Simulation summary

crystal; space group; case; theory; remark; result; measured
trigonal N6 Ti1 Zn3 Zr2; P31m, trigonal; -; r²SCANh; -; "calculated smallest direct gap 3.13 eV; calculated Eg (with SOC) 2.76 eV; D_calc 6.03 g/cc; E_compound − E_competing phases 25 meV/atom"; -
orthorhombic Fe1 Pd3; Pmmn, orthorhombic; -; r²SCAN; -; "largest site-resolved magnetic moment 3.54 μB; spontaneous magnetization 0.86 T; absolute DOS spin polarization at EF 32 %; E(lowest non-FM order) − E(FM) 98 meV per magnetic atom"; "Fe1 Pd3 (Cu3Au type, Pm-3m): saturation moment per atom 1.09 μB (0 K, ordered state); Fe1 Pd3 (Pm-3m): ordered moment 3 μB (for Fe, atomically ordered, neutron diffraction)"
monoclinic ordered ZnGe₀.₅Si₀.₅N₂; P2₁, monoclinic; -; Boltzmann equation in r²SCAN; -; "off-diagonal share of the lattice thermal conductivity at room temperature from r2SCAN Boltzmann transport 0.32 %; r2SCAN Boltzmann-transport lattice thermal conductivity anisotropy (highest/lowest direction) at room temperature 1.21; worst-direction phonon thermal conductivity kph at room temperature (Boltzmann transport, r2SCAN) 43.94 W/(m·K); mean relative spectral width of the phonon modes at room temperature from Boltzmann transport theory at the r²SCAN level 0.66 %; orientation-averaged phonon thermal conductivity at room temperature from r²SCAN Boltzmann transport calculations 47.68 W/(m·K); direction-averaged κL (r2SCAN, 300 K, 20 nm grains) 4.7 W/(m·K)"; -
rhombohedral Al1 B2 Mo1 O6; R-3, rhombohedral; temperature: 300; r²SCAN; -; "four-phonon contribution to the total scattering rate of heat-carrying phonons at room temperature (BTE, r2SCAN) 2.2 %; phonon mean free path at which the normalized cumulative κL reaches 0.5 (BTE with r2SCAN, T = 300 K) 92.6 nm"; -
Sn3Ge5Si2O20; P2; (111) surface; r²SCAN; -; surface energy per unit area 1.27 J m⁻²; -
MgVO3; Cmcm; -; r²SCAN+U; the magnetic order is undecided; "largest site-resolved magnetic moment 0.72 μB; spontaneous magnetization 0.00 T; E(lowest non-FM order) − E(FM) 0.0 meV per magnetic atom"; -
BaLa3LuSi3O13; P63; -; r²SCAN; -; bulk modulus B 123 GPa; -
monoclinic La4 O10; C2/m, monoclinic; -; r²SCAN+rVV10; -; heat of formation -2.69 eV per atom; -
triclinic O9 Ta2 V4; P-1, triclinic; -; r²SCAN+U; -; "modulus of rigidity 72 GPa; elastic modulus 185 GPa"; -
trigonal Hf1 N3 Sc1 Zr1 (10-12) surface; P3m1, trigonal; -; r²SCAN; -; surface energy per unit area 1.60 J m⁻²; -
rhombohedral Mg2 Nb1 O6 Sc1; R3, rhombohedral; -; r²SCAN; -; "modulus of rigidity 89 GPa; elastic modulus 228 GPa"; -
rhombohedral Ca1 Hf3 Lu4 N8; R-3m, rhombohedral; -; r²SCAN, from the optical spectrum; -; Drude plasma frequency 5.00 eV; -